DFT results

Compound; Symmetry; System; Functional; Remark; Result
amorphous phase of In-Ga-Zn-O with 1:1:4 cation stoichiometry; -; "O atom (bonded to 1 In, 1 Ga and 2 Zn; 2.77 Å from the defect) at interstitial H (charge -1; as H on metal; nearest metals Zn at 1.6 Å, Zn at 1.8 Å, In at 2.9 Å, Zn at 3.0 Å and In at 3.3 Å)"; r2SCAN meta-GGA; "not checked against measurements; a learned potential made the glass; usually not the lowest form at this charge; without the cell's charged background, about 0.2 eV higher per unit of positive charge; with the core hole its sign may differ"; "O 1s XPS binding energy shift (initial-state approximation) referenced to the mean of all O sites in the defect-free film -0.14 eV; defect-induced initial-state shift in the O 1s binding energy of the same atom -0.09 eV"
amorphous SiO₂ with 4.1 OH/nm²; -; "bis(cyclopentadienyl)dihydridomolybdenum adsorbed on a full inhibitor layer of (dimethylamino)trimethylsilane (bound by SiMe3(NMe2) + H* → SiC3H9* + C2H7N; 2.8 per nm²), less one molecule per cell,, A = 1.45 nm² per cell"; transition-state theory on r²SCAN+rVV10; "not checked against measurements; one patch of a glass that a learned potential made; the slab has a lower form; with estimated vibrations"; "Arrhenius activation energy of molecular desorption at 250 °C 0.59 eV; log10 of the prefactor of molecular desorption in s⁻¹ at 250 °C 17.0; log10 of the first-order rate constant for molecular desorption in s⁻¹ at 150 °C 9.9; log10 of the first-order rate constant for molecular desorption in s⁻¹ at 250 °C 11.3; log10 of the first-order rate constant for molecular desorption in s⁻¹ at 350 °C 12.2"
amorphous phase of In-Ga-Zn-O with 2:2:1 cation stoichiometry; -; 28 In atoms, no defects, quench #2; r²SCAN with semicore states; "such values missed their lab check, which had only other elements; a learned potential made the glass"; "mean absolute ¹¹⁵In quadrupolar coupling constant C_Q over all sites 227 MHz; mean abs(C_Q) of ¹¹⁵In (14 sites, In–O CN = 5) 233 MHz; mean abs(C_Q) of ¹¹⁵In (11 sites, In–O CN = 6) 207 MHz"
*SiCl₃OH → *SiCl₃ + *OH on the Si-terminated (112) facet of tetragonal-phase MoSi₂; -; -; harmonic transition-state theory on RPBE//rev-vdW-DF2; -; "log10 kb (s⁻¹ per site, unit coverages) at 300 °C -6.3; log10 of the reactive sticking probability at 300 °C -15.8"
amorphous In-Ga-O with In:Ga = 3:1; -; "In atom (bonded to 5 O and 1 H; to 6 O without the defect; 2.05 Å from the defect) at an O vacancy holding two H (charge +2; as one H on metal and a hydroxyl; the missing O was bonded to 2 In and 2 Ga; nearest metals Ga at 2.0 Å, In at 2.2 Å, Ga at 2.2 Å, In at 2.7 Å and Ga at 3.4 Å)"; r2SCAN meta-GGA; "not checked against measurements; a learned potential made the glass; without the cell's charged background, about 0.2 eV higher per unit of positive charge; with the core hole its sign may differ"; "In 1s XPS binding energy shift (initial-state approximation) referenced to the mean of all In sites in the defect-free film 0.29 eV; defect-induced initial-state shift in the In 1s binding energy of the same atom 0.43 eV"
HfZrO4; P-1; interstitial B, an ordered alloy; r2SCAN meta-GGA; -; "Bader charge on B for defect charge state q = +3 2.40 e; Bader charge on B for defect charge state q = +1 1.16 e; Bader charge on B for defect charge state q = 0 0.90 e; Bader charge on B for defect charge state q = -1 0.29 e"
polar orthorhombic (Pca21) Hf0.5Zr0.5O2 with Y on 6.25% of the cation sites and compensating vacancies on 1.56% of the O sites; -; (001) film at -3% biaxial strain, one quasi-random Hf15Zr15Y2O63 cell, single domain, axis 1 the long one and 3 along the polarization as counted from fluorite; DFT-LDA; not checked against measurements; "C44 87 GPa; C55 94 GPa; C66 141 GPa"
diamond cubic Si; Fd-3m; Te migration by the vacancy mechanism, path: the lowest for long-range travel, on Si's site, paired with a vacancy of Si, charge 0; HSE06 hybrid DFT; a change of spin could lower the barrier; activation energy for migration 2.11 eV